According to HSE06 on r2SCAN geometries, an O atom (bonded to 1 Ga and 2 Zn; to 1 Ga and 3 Zn without the defect; 3.80 Å from the defect) at interstitial H (charge -1; as a hydroxyl; nearest metals Zn at 2.2 Å, Ga at 2.4 Å, Ga at 2.6 Å, In at 2.7 Å and Ga at 3.1 Å) in a-InGaZnO₄ (remark: such values missed their lab check; a learned potential made the glass; the structure isn't a minimum in HSE06; metals trap two of the electrons, and in HSE06 such forms are almost never as stable as charge +1; includes a lasting rearrangement of the glass) has a ¹⁷O NMR quadrupolar coupling parameter C_Q of 4.40 MHz.